ordered MgTe0.8S0.2 [P3m1]; DFT-r2SCAN; powder d 3.77 pm/V; largest d with pump and harmonic polarised alike 5.79 pm/V; Miller ratio 0.069 pm/V
AmLi3Sb2 [P-3m1]; DFT-r2SCAN; rms displacement along one axis at 0 K (Li) 0.097 Å; rms displacement along one axis at 0 K (Am) 0.033 Å; rms displacement along one axis at 0 K (Sb) 0.040 Å
V2Co2BaO8 [I4_1/acd]; r2SCAN+U; nearest neighbours (V–O) 1.70 Å; nearest neighbours (Co–O) 2.06 Å; nearest neighbours (Ba–O) 2.76 Å
sternbergite (Fe2AgS3) [Cmce], calculated at 300 K; DFT-r2SCAN; frequency below which heat is carried in 100 nm grains (50%) 32 cm-1; frequency below which heat is carried in 100 nm grains (90%) 145 cm-1
YAgC2O6 [C2/c]; DFT-r2SCAN; volume 12.3 Å³ per atom
InSbS3 [Pnma]; r2SCAN + SOC; undoped Seebeck coefficient with scattering by density of states (900 K) -919 μV/K
Ga6Dy [P4/nbm]; DFT-r2SCAN (remark: 4f levels left out); computed band gap 0.00 eV
BeZnSe2 [Pmn2_1], calculated at 600 K; DFT-r2SCAN; cubic forces at classical thermal displacements percent of harmonic 27; four phonon percent of heat carrying phonons scattering 17; tunnelling percent of conductivity 2